MgCrGaS4 (magnesium chromium gallium sulfide) [Imma], neutral magnesium-site vacancy (V_Mg), 28-atom cell, from the pure elements by r2SCAN => formation enthalpy 5.15 eV
HfTa3C2 [P63/mmc], neutral H interstitial, 48-atom cell, from the pure elements by SOGGA (remark: doubtful: it includes the strain energy of another functional's geometry) => formation enthalpy -1.01 eV
La6In2C (lanthanum indium carbide) [Fm-3m], neutral indium antisite on the lanthanum site (In_La), 36-atom cell, from the pure elements by r²SCAN+SOC (remark: doubtful: it includes the strain energy of another functional's geometry) => formation enthalpy 0.10 eV
RbLi2InCl6 (rubidium lithium indium chloride) [R-3], neutral hydrogen in an interstitial position (H_i), 30-atom cell, from the pure elements by PBEsol => formation enthalpy 1.75 eV
Br2 Cs2 O1 Rb2 [I4/mmm], neutral lithium in an interstitial position (Li_i), 35-atom cell, from the pure elements by PET-OMat-S (machine-learned potential) => formation enthalpy 0.19 eV
intermetallic Fe2Co3Pt [P-3m1], neutral iron antisite on the cobalt site (Fe_Co) (11-fold site), 36-atom cell, from the pure elements by r2SCAN => formation enthalpy 0.01 eV
intermetallic Sc2MoCr [P4mm], neutral molybdenum-site vacancy (V_Mo), 32-atom cell, from the pure elements by PET-OMat-S (machine-learned potential) => formation enthalpy 2.79 eV
TbNi4Au [F-43m], neutral Ni-on-Au antisite, 24-atom cell, from the pure elements by HSE06 (remark: doubtful: it includes the strain energy of another functional's geometry) => formation enthalpy -3.84 eV
intermetallic MnRhNiGa [F-43m], neutral manganese-site vacancy (V_Mn), 32-atom cell, from the pure elements by PBEsol => formation enthalpy 0.95 eV
Sr3Cu2Fe2As4 (strontium copper iron arsenide) [P-3m1], neutral arsenic antisite on the iron site (As_Fe), 33-atom cell, from the pure elements by r2SCAN => formation enthalpy 0.82 eV
intermetallic Ir2RhGa6 [P-3m1], neutral iridium-site vacancy (V_Ir), 36-atom cell, from the pure elements by LDA (remark: doubtful: it includes the strain energy of another functional's geometry) => formation enthalpy 1.25 eV
K2NaFeF6 [Fm-3m], neutral Na vacancy, 40-atom cell, from the pure elements by WC (remark: doubtful: it includes the strain energy of another functional's geometry) => formation enthalpy 4.39 eV
intermetallic LaPd8Cu4 [C2/m], neutral palladium-site vacancy (V_Pd) (14-fold site), 26-atom cell, from the pure elements by HSE06 (remark: doubtful: it includes the strain energy of another functional's geometry) => formation enthalpy 1.44 eV
intermetallic AuCuSn2 [P1], neutral tin antisite on the copper site (Sn_Cu) (site 1 of 3), 24-atom cell, from the pure elements by HSE06 (remark: doubtful: it includes the strain energy of another functional's geometry) => formation enthalpy 0.91 eV
intermetallic Ta8W [I4/mmm], neutral oxygen in an interstitial position (O_i), 27-atom cell, W-rich by optPBE-vdW (remark: doubtful: it includes the strain energy of another functional's geometry) => formation enthalpy -2.85 eV
Hf3GaC (hafnium gallium carbide) [Cmcm], neutral hafnium antisite on the gallium site (Hf_Ga), 30-atom cell, from the pure elements by SevenNet-l3i5 (machine-learned potential) => formation enthalpy 2.23 eV
Al6 As3 P2 Sb1 [P3m1], neutral phosphorus antisite on the arsenic site (P_As) (site 3 of 3), 48-atom cell, from the pure elements by MS2 (remark: doubtful: it includes the strain energy of another functional's geometry) => formation enthalpy -0.25 eV
CsYIn2Br6 (cesium yttrium indium bromide) [R3], neutral yttrium antisite on the indium site (Y_In) (site 2 of 2), 30-atom cell, from the pure elements by r²SCAN+D3(BJ) => formation enthalpy -0.32 eV
Ca1 Ga2 N4 Si1 [I-42m], neutral nitrogen self-interstitial (N_i), 32-atom cell, from the pure elements by r²SCAN+rVV10 => formation enthalpy 3.61 eV
Cd3 Se2 Te1 [I-4m2], neutral tellurium self-interstitial (Te_i), 30-atom cell, from the pure elements by r2SCAN => formation enthalpy 1.75 eV
BaPb2Ti3O9 (barium lead titanium oxide) [Pm], neutral oxygen-site vacancy (V_O) (site 4 of 9), 30-atom cell, from the pure elements by MACE-MPA-0 (machine-learned potential) => formation enthalpy 5.37 eV
Ca5Ge3 [I4/mcm], neutral He interstitial, 32-atom cell, Ge-rich by PET-OMat-S (machine-learned potential) => formation enthalpy 0.04 eV
As1 Ga4 In2 N5 [P3], neutral nitrogen-site vacancy (V_N) (next to 4 Ga), 36-atom cell, from the pure elements by r²SCAN+rVV10 => formation enthalpy 3.73 eV
intermetallic Pt5Ag7 [Pm], neutral platinum antisite on the silver site (Pt_Ag) (site 3 of 7), 36-atom cell, Pt-rich by r2SCAN => formation enthalpy 0.10 eV